Calculated properties

Compound	Case	Functional	Remark	Result
fluorinated anatase TiO2(101), with 5.2 terminal F and 5.2 bridging F per nm²	etch step *TiF2 + *O + HF(g) + H2O(g) → *TiF2-F + *O-H + H2O(g) (HF splitting its H-F bond over TiF2 and O, with H2O as the proton's relay), 1.16 nm² cell	r2SCAN+rVV10	not checked against measurements; the product is barely a minimum	reaction energy (from the separated reactants to the adsorbed products, before desorption) -0.34 eV; desorption energy of the gaseous product 0.76 eV
wz-Al₀.₇₅Sc₀.₂₅N with Hf and compensating vacancies on 12.5% and 4.17% of the cation lattice sites, respectively	stress-free, one quasi-random Al28Sc12Hf6N48 cell	r²SCAN	the same calculation in r2SCAN+rVV10 missed its lab check	optical permittivity perpendicular to c 5.17; optical permittivity along c 5.46